{"compound": "H2O2(ad) → 2 OH(ad) on Ir(111) (PF3 precoverage: 2.9 nm⁻²)", "system": "surface cell area 1.03 nm²", "method": "rev-vdW-DF2", "r‡(O–O), breaking bond [Å]": 1.62, "magnitude of the TS imaginary frequency with the slab atoms held fixed [cm⁻¹]": 282, "net charge on the adsorbate at the saddle point (Bader partitioning) [e]": -0.06, "ΔE_ZPE‡ for the forward reaction [eV]": -0.03}